DFT results

When an O atom (bonded to C, and to Al of the surface; accepting an H bond from O) of intact adsorbed acetylacetone (enol) on bare (0001) surface of α-Al2O3 (adsorption density 0.73 nm⁻²) is calculated with r2SCAN ΔSCF on r2SCAN+rVV10 geometries (remark: not checked against measurements; at best metastable, as a reacted form is lower), the initial-state part of the O 1s shift (relative to O bonded to C in gaseous Hacac) is 1.85 eV.
We ran ωB97X-D3(BJ) on gaseous RuCp(allyl)(CO)⁺ (doublet, cation of: (allyl)(carbonyl)(cyclopentadienyl)ruthenium) and found that its Ru partial atomic charge (Hirshfeld) is 0.46 e, its cyclopentadienyl Hirshfeld charge q(Cp) is 0.29 e, its net Hirshfeld charge on the allyl ligand is 0.17 e, its net Hirshfeld charge on coordinated CO is 0.08 e, its Hirshfeld spin on Ru is 0.70 and its sum of Hirshfeld atomic spin populations over the Cp ligand is 0.13.
We ran optB88-vdW//r2SCAN+rVV10 on the reaction MoF6 → MoF5* + F* at a full inhibitor layer of bis(dimethylamino)dimethylsilane (bound by SiMe2(NMe2)2 + H* → SiC4H12N* + C2H7N; 2.1 per nm²) on non-crystalline SiO2 with 4.1 surface OH groups per square nanometer (slab cell with a surface area of 1.45 nm²) (remark: not checked against measurements; one patch of a glass that a learned potential made; the slab has a lower form) and found that its TS energy relative to separated reactants is 1.07 eV and its activation energy E_a referenced to the adsorbed state is 1.89 eV.
We ran r²SCAN on fluorine incorporated in place of oxygen in an amorphous oxide of In, Ga and Zn in the atomic ratio 1:1:2 (O site with Ga–O = 1.82 Å and Zn–O = 1.96, 1.97 Å before defect formation, E_F = E_CBM, chemical potentials from ½F2 and ½O2) (remark: a learned potential made the glass; not checked against measurements; one site in one model; in a larger cell the conduction band may take its electrons) and found that its E_f (q = -1) is 1.40 eV.
When CH2CNC adsorbed on Ru(0001) with a precoverage of 3.9 CN nm⁻² (lateral cell area: 1.02 nm²) is calculated with optB88-vdW//rev-vdW-DF2 (remark: the same calculation in rev-vdW-DF2 missed its lab check on clean surfaces; the layer rearranges into a higher form than its reference, and a lower one may exist), the reaction energy to form it from the gases CH4, NH3 and H2 is 4.33 eV and the adsorption energy difference from the bare surface (positive if weaker) is 0.50 eV.
We ran PBEsol (partly with r2SCAN force constants) + T-matrix and Boltzmann transport on Be on C's site in 3C-SiC [F-43m] (neutral, 2 unpaired electrons) (remark: the same calculation in r2SCAN missed its lab check; leaves out scattering by the defect's spin or reorientation; may not be converged in the phonon mesh; from a small supercell, whose images affect the defect strongly) and found that its critical defect density n_c for a 10% loss of lattice thermal conductivity (LTC) at 300 K is 1.3e+18 cm^-3 and its critical defect density n_c for a 50% loss of lattice thermal conductivity (LTC) at 300 K is 2.6e+19 cm^-3.
We ran PBE0-D3(BJ) on r2SCAN+rVV10 geometries on one Kr atom in amorphous SiO2 (OH/Si = 1/6, modeled as Si36O75H6) (lowest-energy interstitial site of one cell, centre 3.53 Å from the nearest pristine host atom, shortest contact with the host Kr···O 3.55 Å) (remark: not checked against measurements; the glass is a bond-switching model) and found that its binding energy of the dissolved species in the host (free gas as zero, negative if bound) is -0.35 eV.
We ran r²SCAN on a Zn atom (with a share of the trapped electrons; neighbours O at 1.98, 1.99 and 2.06 Å; nearest metal Zn at 2.51 Å; 1.91 Å from the defect) at an O vacancy (charge 0; the missing O was bonded to 4 Zn; nearest metals Zn at 1.5 Å, Zn at 1.9 Å, Zn at 2.2 Å, Zn at 2.3 Å and Zn at 3.3 Å) in amorphous InZnO_x (In/Zn = 1/3) (remark: such values missed their lab check; a learned potential made the glass; includes a lasting rearrangement of the glass) and found that its ⁶⁷Zn quadrupolar coupling constant C_Q is 17.4 MHz and its η_Q is 0.31.
We ran r²SCAN on a Zn atom (bonded to 4 O; 3.49 Å from the defect) at an O vacancy (charge 0; the missing O was bonded to 1 In, 1 Ga and 1 Zn; nearest metals In at 1.4 Å, Ga at 1.4 Å, Zn at 2.6 Å, Zn at 3.4 Å and Zn at 3.5 Å) in low-density amorphous InGaZnO4 (5.24 g/cm³) (remark: such values missed their lab check; a learned potential made the glass) and found that its ⁶⁷Zn quadrupolar coupling constant C_Q is -22.2 MHz and its η_Q is 0.50.
When Y-doped rutile TiO2 with 2 Y replacing Ti and 1 O vacancy per 8 formula units (coherent epitaxial (101) film on RuO2, most stable of the arrangements tested, P1 structure) is calculated with r2SCAN+rVV10 (remark: not checked against measurements; the rutile cell is partly reconstructed), the effective coordination number of Y is 6.7, the largest deviation of Y from its ideal lattice site is 0.53 Å and the largest deviation of O from its ideal lattice site is 0.81 Å.
We ran r2SCAN-D4//PBE0-D3(BJ) on the gas-phase reaction CH3CH(CH3)CH2CH(CH3)CH3 → CH3CH(CH2)CH3 + CH3CHCH3 and found that its reaction enthalpy at 298 K is 317.9 kJ/mol.
We ran r2SCAN+rVV10 on the short-circuited Pd/KNbO3/Pd heterostructure (tetragonal P4mm film, all layers (001)-oriented) (16 cation planes thick, ending in NbO2 below and KO above, fcc Pd strained to fit the film, abrupt single-domain model, polarized toward the top interface, reached by spontaneous reversal from the opposite polarity, planes counted from the interface that the polarization points away from) (remark: not checked against measurements) and found that its out-of-plane polar offset Δz(cation–anion) at cation plane 7 is 0.17 Å, its out-of-plane polar offset Δz(cation–anion) at cation plane 8 is 0.12 Å, its out-of-plane polar offset Δz(cation–anion) at cation plane 9 is 0.17 Å, its out-of-plane polar offset Δz(cation–anion) at cation plane 10 is 0.12 Å, its out-of-plane polar offset Δz(cation–anion) at cation plane 11 is 0.17 Å and its out-of-plane polar offset Δz(cation–anion) at cation plane 12 is 0.12 Å.
When the Mn interstitial (Mn_i) in Si (spin-3/2 defect with charge 0 in a roughly C_3v configuration) is calculated with PBEsol on HSE06 geometries, the total manganese spin population is 2.73 electrons and the total silicon spin population is 0.27 electrons.
When the dissociation of adsorbed MoOCl4 into adsorbed MoCl4 and O on Mo(110) is calculated with RPBE//rev-vdW-DF2 (remark: this method puts whole depositions too far uphill), the reaction energy at infinite separation of the adsorbed species is -1.12 eV.
When gaseous RhF(CO)2 (name: dicarbonylfluororhodium) is calculated with ωB97X-D3(BJ), the Rh partial atomic charge (Hirshfeld) is 0.37 e, the F partial atomic charge (Hirshfeld) is -0.37 e, the minimum Hirshfeld charge on a single CO ligand is -0.03 e and the highest Hirshfeld charge on any carbonyl ligand is 0.03 e.
When one N2 molecule in amorphous HfO2 is calculated with PBE0-D3(BJ) on r2SCAN+rVV10 geometries (remark: not checked against measurements; a learned potential made the glass; for the intact gas, which may also react with the glass; in some cells the gas reacts beyond the saddle, or a lower path may be missing, or the gas is partly an ion, which semilocal DFT favours, or the gas only turns or shifts at the saddle), the median activation energy of permeability for 5 model cells (peak of the lowest-barrier path across the glass, gas-phase reference) is 5.03 eV and the energy barrier for diffusion along the easiest path through the glass (highest point minus lowest-energy site, median of 5 supercells) is 3.33 eV.
We ran r2SCAN+rVV10 with HSE06 band edges on the Co interstitial (Co_i) in wurtzite CdSe (remark: a lower state may be missing; spin-orbit coupling matters here, and is left out; less sure for a partly filled d or f shell) and found that its charge-state transition level (2+/+) referenced to the VBM is 0.61 eV and its charge-state transition level (2+/+) under the CBM is 0.98 eV.
When a vacancy of Se beside a vacancy of Se across the layer in free-standing monolayer SnSe (puckered) is calculated with r2SCAN+rVV10+SOC (remark: one charge is never the lowest in HSE06 (negative U); such values missed their lab check), the charge-state transition level (+/0) referenced to the VBM is 0.20 eV, the charge-state transition level (+/0) under the CBM is 1.10 eV and the (+1/0) transition level referenced to vacuum is -4.44 eV.
We ran scalar-relativistic r2SCAN on an isolated pair of neutral Ti and Pb atoms (lowest electronic state found) and found that its energy separation of the two lowest-lying electronic configurations found at an internuclear distance of 0.4 Å is 0.79 eV, its energy separation of the two lowest-lying electronic configurations found at an internuclear distance of 0.45 Å is 0.58 eV, its energy separation of the two lowest-lying electronic configurations found at an internuclear distance of 0.5 Å is 0.42 eV, its energy separation of the two lowest-lying electronic configurations found at an internuclear distance of 0.8 Å is 0.09 eV, its energy separation of the two lowest-lying electronic configurations found at an internuclear distance of 0.9 Å is 0.48 eV and its energy separation of the two lowest-lying electronic configurations found at an internuclear distance of 1 Å is 0.01 eV.
When the fragmentation of an adsorbed star-shaped C4 cluster into adsorbed CCC and a carbon adatom on iridium (111) (star-C4: three bare carbon atoms around a fourth) is calculated with harmonic transition-state theory on RPBE//rev-vdW-DF2, the log10 of the forward rate coefficient in s⁻¹ at 200 °C is 5.4, the log10 of the forward rate coefficient in s⁻¹ at 300 °C is 6.8, the log10 of the forward rate coefficient in s⁻¹ at 400 °C is 7.8 and the log10 of the site-normalized backward rate constant in s⁻¹ at unit coverages, 300 °C is 3.9.
We ran harmonic transition-state theory on RPBE//rev-vdW-DF2 on the reaction CHCHC* → CHC* + CH* on Ni(111) and found that its log10 of the forward rate coefficient in s⁻¹ at 200 °C is 3.3, its log10 of the forward rate coefficient in s⁻¹ at 300 °C is 5.1, its log10 of the forward rate coefficient in s⁻¹ at 400 °C is 6.3 and its log10 of the site-normalized backward rate constant in s⁻¹ at unit coverages, 300 °C is 4.1.
When the reaction [C5H7O2]* + Ru(tmm)(CO)3 → [C5H7O2]Ru(tmm)(CO)2* + CO (Ru(tmm)(CO)3 = tricarbonyl(trimethylenemethane)ruthenium) at a full inhibitor layer of acetylacetone (enol) (bound by Hacac + NH2* → C5H7O2* + NH3; 3.4 per nm²), less one molecule per cell, on amorphous Si3N4 with surface densities of 4.3 NH2 and 4.3 NH per nm² (1.16 nm² supercell, gas pressure 10 Pa) is calculated with transition-state theory on rev-vdW-DF2//r2SCAN+rVV10 (remark: not checked against measurements; an unconfirmed saddle; its edge-sharing tetrahedra may be unusually reactive; one patch of a glass that a learned potential made; the slab has a lower form; with estimated vibrations), the E_a(from adsorbed state, 250 °C) in the Arrhenius rate law is 1.81 eV, the log10(k/s⁻¹) from the adsorbed state at 250 °C is -4.0, the common logarithm of the rate coefficient for the reverse process (per second) at 250 °C is 6.0 and the log10 of the fraction of impinging molecules that react at 250 °C is -17.0.
When CH2CHCCH adsorbed on CoSi2(110) exposing both Co and Si atoms is calculated with optB88-vdW//rev-vdW-DF2 (remark: the same calculation in rev-vdW-DF2 missed its lab check), the E_ad (negative = bound) is -2.73 eV and the ΔE_f [CH4(g)/H2(g) reference] is 4.07 eV.
When SiCH3 adsorbed on Si-terminated tetragonal MoSi2(112) precovered with 14.5 O per nm² (1.24 nm² cell) is calculated with optB88-vdW//rev-vdW-DF2 (remark: the same calculation in rev-vdW-DF2 missed its lab check on clean surfaces; the surface itself rearranges; the layer rearranges into a higher form than its reference, and a lower one may exist; the layer has a lower arrangement that the search missed; may include a further rebuilding of the surface), the reaction energy to form it from the gases CH4, SiH4 and H2 is 1.22 eV and the adsorption energy difference from the bare surface (positive if weaker) is 1.23 eV.